Computed values

- Ti2AlC MAX phase (P63/mmc), neutral Al vacancy, 32-atom cell: r2SCAN average displacement of first-nearest-neighbor atoms away from the defect site 0.010 Å, largest displacement of a host atom 0.033 Å
- ordered Ga0.75Al0.25P0.5As0.5 (Cm, No. 8), (010) slab, 3.9 Å film: HSE06@PBE EA 3.45 eV
- HfZrGe2O8 (I-4), neutral Li interstitial, 24-atom cell: PBE computed widest DOS gap near the Fermi level E_F 3.900 eV, computed energy gap between occupied and unoccupied states 0.000 eV
- WMo2 (Fmmm, No. 69), (100) slab, 6.3 Å film: PBEsol γ_surf 3.81 J m⁻²
- ordered LiAl0.5In0.5Te2 (I-4, No. 82): LDA (remark: doubtful: it includes the strain energy of another functional's geometry) ΔE_mix vs. I-42d LiInTe2 and I-42d LiAlTe2 -0.759 meV atom⁻¹
- ordered Mg0.5Zn0.5S0.75Se0.25 (P3m1, No. 156), (11-20) slab, 5.9 Å film: PBEsol computed E_g 2.71 eV
- FeCoNi (Imm2, No. 44), (010) slab, 3.5 Å film: PBE net magnetization 1.79 Bohr magnetons per atom
- BaAgBi (P63/mmc, No. 194), rubidium substituting for barium (Rb_Ba), 1 in 8: PBEsol substitutional energy 1.67 eV
- TaWMo (Fmm2, No. 42): PBEsol average volume per atom 16.1 Å^3/atom
- ordered W0.5Mo0.5Si2 (Cmmm, No. 65): PBE average volume per atom 13.7 Å^3/atom
- ordered Na0.5Li0.5Pd3 (C2/m, No. 12), under +2% of biaxial strain in the (001) plane ({101} on the underlying tetragonal axes): PBEsol lattice parameter a 8.941 Å, lattice parameter b 3.932 Å, unit-cell edge length c 7.521 Å
- B6PN5 (P31m, No. 157), neutral interstitial nitrogen (N_i), 36-atom cell: PBEsol M_tot per cell 1 Bohr magnetons, maximum spin magnetic moment on a single atom 0.203 Bohr magnetons
- Nb4CoSi (P4/mcc), (101) surface, 5.8 Å film: r2SCAN work function Φ 4.01 eV
- HfVH4 (R-3m, No. 166), neutral vacant hydrogen site (Va_H) (10-fold site), 24-atom cell: LDA density of states within about 0.4 eV of the Fermi energy 0.540 states/eV per atom, M_tot per cell 0.000 Bohr magnetons, maximum spin magnetic moment on a single atom 0.001 Bohr magnetons
- Ti4NbN5 (Immm, No. 71), (001) slab, 7.5 Å film: PBEsol computed E_g 0.00 eV
- PdAu3 (I4/mmm, No. 139), (100) slab, 8.1 Å film: r2SCAN work function Φ 5.15 eV